First-principles data

- Ti3CN2 (Cmcm): DFT (PBEsol) V/N 9.5 Å³ per atom
- Fe$_2$Co$_3$Au$_3$ (No. 47), under an applied pressure of 4 GPa: DFT (PBE) V/N 13.6 Å³ per atom